First-principles data

At the DD-PBE0 on HSE06 geometries level, the point defect Au_{Ga} in cubic gallium(III) phosphide (charge +1, spin 3/2, about Td symmetry, nucleus: P with 4 Ga at 2.36 Å, 9.74 Å from the atom with the most spin, mean of 12 alike) (remark: the ground state is unsure; the isotropic part lacks core polarization) shows a ³¹P Fermi contact hyperfine constant of 2.79 MHz and an axial hyperfine parameter b of phosphorus-31 (with A∥ = a + 2b) of 1.14 MHz. At the PBEsol on HSE06 geometries level, Na on In's site in zinc-blende InP (F-43m) (charge -1, spin 1/2, about C3v symmetry, nucleus: P with 4 In at 2.56 Å, 3.86 Å from the atom with the most spin, mean of 3 alike) (remark: the isotropic part lacks core polarization; in a test radical the isotropic part was over 25% off the all-electron value) shows a ³¹P Fermi contact hyperfine constant of 22.7 MHz and an axial hyperfine parameter b of phosphorus-31 (with A∥ = a + 2b) of 18.4 MHz.